First-principles data

[DFT-PBE] FeMnNaO4 [Imma, orthorhombic], +1.5% strain along the [001] axis, no transverse cell relaxation: mean distance to the nearest neighbour = 1.985 Å, shortest distance from Na to its first shell of neighbours = 2.167 Å, longest distance from Na to its first shell of neighbours = 2.193 Å
[DFT-PBEsol] TiAg [Pm-3m], on the lattice of MgAg: mean distance to the nearest neighbour = 2.843 Å, mean distance from the Ti site to its 8 nearest neighbours = 2.843 Å
[DFT-PBEsol] copper indium telluride (CuInTe2) [I-42d, tetragonal], (100) in-plane biaxial strain of +1.5%, no out-of-plane cell relaxation: mean distance to the nearest neighbour = 2.647 Å, shortest distance from In to its first shell of neighbours = 2.843 Å, longest distance from In to its first shell of neighbours = 2.843 Å
[DFT (r2SCAN)] AlPb6SnZr10 [P-31m, trigonal], +2.25% strain along the [11-20] axis, no transverse cell relaxation: mean distance to the nearest neighbour = 2.945 Å, shortest distance from Pb to its first shell of neighbours = 3.048 Å, longest distance from Pb to its first shell of neighbours = 3.832 Å
[DFT-PBE] AuZn [Pm-3m, cubic], constrained to the MnZn lattice: mean distance to the nearest neighbour = 2.620 Å, mean distance from the Au site to its 8 nearest neighbours = 2.620 Å
[DFT-PBE] CdMg3S6Zn2 [P3m1, trigonal], constrained to the Mg3CdZn2Se6 lattice: mean distance to the nearest neighbour = 2.538 Å, mean distance from the S site to its 4 nearest neighbours = 2.575 Å
[DFT-PBEsol] Ba3Si8Sr [R32, rhombohedral], (11-20) in-plane biaxial strain of +1.6%, no out-of-plane cell relaxation: mean distance to the nearest neighbour = 2.730 Å, shortest distance from Sr to its first shell of neighbours = 3.291 Å, longest distance from Sr to its first shell of neighbours = 3.374 Å
[DFT-PBE] O9Pb3Ti2Zr [Cmm2, orthorhombic], +3.6% strain along the [010] axis, no transverse cell relaxation: mean distance to the nearest neighbour = 2.027 Å, shortest distance from O to its first shell of neighbours = 1.731 Å, longest distance from O to its first shell of neighbours = 2.133 Å